DFT results

We ran HSEsol on PbGeCO (P3m1) (in the unit cell of PbSnCO) and found that its calculated smallest direct gap is 1.677 eV.